* MoSi in P2₁3, no. 198: GGA-PBEsol resistivity ρ at 300 K 76.8 μΩ-cm
* SnPbC2Si8 in P1: GGA-PBEsol formation energy from the elements 0.31 eV per atom